Calculated properties

Formula & Space group & System & Method & Remark & Result & measured \\
\hline
ferric chloride (FeCl3) & - & ultrathin sheet & r²SCAN & not the ground state & E_vac − E_CBM 6.6 eV & - \\
zinc-blende gallium nitride & - & - & HSE06@PBE & - & theoretical bandgap 3.0 eV & band gap = 3.3 eV (zincblende, 0 K, direct) \\
ordered Mo0.5W0.5Te2 & - & ultrathin sheet & LDA & - & E_vac − E_CBM 3.8 eV & - \\
trigonal ordered Mg0.25Cd0.25Zn0.5S & No. 156 & (11-20) slab, 9.8-Å-thick slab & PET-OMat-S (machine-learned potential) & - & surface energy γ 0.3 J/m^2 & - \\
tetragonal ordered Sn0.5Si0.5O2 & No. 113 & neutral v_Si, supercell of 24 atoms & PBEsol & - & mean radial displacement of the defect's first coordination shell (positive outward) 0.134 Å; greatest distance moved by any host atom 0.336 Å & - \\
Sn2S2SeTe & P3m1 & neutral S interstitial, 24-atom cell, from the pure elements & PBE+D3(BJ) & - & formation energy E_f 0.2 eV & - \\
cubic BAs & F-43m & (110) surface, 8.5 Å film & HSE03 & - & E_vac − E_CBM 4.5 eV & - \\
C54 titanium disilicide & - & vanadium incorporated on the Ti sublattice, 25% V substitution & PBEsol & - & average DOS within approximately ±0.4 eV of the Fermi level 0.317 states/eV per atom & - \\
monoclinic O14S2Si4SnZr3 & No. 6 & - & r²SCAN & - & theoretical bandgap 2.3 eV & - \\
baddeleyite-type TiO2 & P21/c & (010) surface, 7.3 Å film & PBEsol & - & surface energy γ 2.0 J/m^2 & TiO2 (rutile, P42/mnm): mean surface energy = 2.2 J/m² (calorimetry) \\
tetragonal Ge2Pd2Sr & No. 139 & (100) slab, 6.6-Å-thick slab & PBEsol & - & surface energy γ 1.0 J/m^2 & - \\
hexagonal silver aluminate (AgAlO2) & No. 194 & Sn_Al, site fraction 1/8 & LDA & doubtful: it includes the strain energy of another functional's geometry & substitution energy 6.0 eV & - \\
orthorhombic ordered Hf0.5Ti0.5O2 & No. 18 & (010) slab, 10.2-Å-thick slab & revPBE & doubtful: it includes the strain energy of another functional's geometry & surface energy γ 1.0 J/m^2 & - \\
trigonal Ir2Ru & No. 164 & (0001) slab, 13.4-Å-thick slab & PW91 & doubtful: it includes the strain energy of another functional's geometry & surface energy γ 2.0 J/m^2 & - \\
PdAu3 & C2/m & (100) surface, 14.1 Å film & PBE & - & ⟨d_NN⟩ 2.860 Å; film thickness (nucleus to nucleus) 11.87 Å; minimum distance between any two atoms 2.832 Å & - \\
orthorhombic NiSi2Ti & No. 25 & - & PBE & - & unit-cell edge length a 3.787 Å; b-axis length 3.833 Å; cell parameter along the c axis 3.543 Å & - \\
orthorhombic Ag3Li3Sn2 & No. 25 & neutral v_Sn (site 1 of 2), -1% biaxial epitaxial strain on (001) (ordered-phase indexing), 32-atom simulation cell & LDA & - & average DOS within approximately ±0.4 eV of the Fermi level 0.285 states/eV per atom & - \\
monoclinic ordered W0.5Mo0.5S1.75Se0.25 & No. 8 & Sb_W (site 2 of 2), site fraction 1/4 & r²SCAN+D3(BJ)-ATM & doubtful: it includes the strain energy of another functional's geometry & substitution energy 5.5 eV & - \\
monoclinic Ag2HfPbSe4 & No. 5 & - & PBE & - & atomic volume 31 A^3/atom & - \\
Ta4Zn5 & I4/mmm & neutral Zn vacancy (14-fold site), 27-atom cell & PBE & - & mean radial displacement of the defect's first coordination shell (positive outward) -0.035 Å; greatest distance moved by any host atom 0.181 Å & - \\
monoclinic ordered InTe0.25Se0.25S0.5 & No. 6 & ultrathin sheet, 1-layer & LDA & - & hole effective mass (harmonic mean over directions) 0.230 m₀ & - \\
beta-iron monoboride & No. 62 & (001) slab, 6.0-Å-thick slab & PBE & - & average DOS within approximately ±0.2 eV of the Fermi level 0.627 states/eV per atom; spin polarization near E_F -38.65 %; largest on-site spin moment 2.067 μB & - \\
monoclinic Al5Co2 & No. 12 & (001) slab, 17.8-Å-thick slab & LDA & - & work function 4.3 eV & - \\
aluminum (Al) & - & (110)-oriented slab, ~7 Å thick, outermost Al replaced by Ag & PBEsol & - & work function 4.5 eV & - \\
orthorhombic Si4TaTi & No. 38 & neutral v_Ti, supercell of 30 atoms & PBEsol & - & average DOS within approximately ±0.4 eV of the Fermi level 0.323 states/eV per atom & - \\
BiInSb2Te6 & - & ultrathin sheet & rSCAN & doubtful & E_vac − E_CBM 4.9 eV & - \\
monoclinic ordered AlP0.5As0.25Sb0.25 & No. 8 & (010) slab, 6.1-Å-thick slab & PET-OMAD-S+D3(BJ) (machine-learned potential) & - & surface energy γ 1.1 J/m^2 & - \\
α-MgH2 & P42/mnm & (100) surface, 15.6 Å film & HSE06 & - & ionisation energy 6.8 eV & - \\
cubic nickel diarsenide (NiAs2) & No. 225 & (111) slab, 6.7-Å-thick slab & PBEsol & - & work function 4.6 eV & - \\
trigonal C2SiTi & No. 156 & Fe_Si (site 4 of 4), site fraction 1/12 & LAK & doubtful: it includes the strain energy of another functional's geometry & substitution energy 2.8 eV & - \\
tetragonal InRbTe2 & No. 140 & (101) slab, 8.5-Å-thick slab & r²SCAN & - & ionisation energy 4.9 eV & - \\
tetragonal NbTaW3 & No. 107 & (110) slab, 6.8-Å-thick slab & PBE & - & ⟨d_NN⟩ 2.721 Å; film thickness (nucleus to nucleus) 4.589 Å; minimum distance between any two atoms 2.648 Å & - \\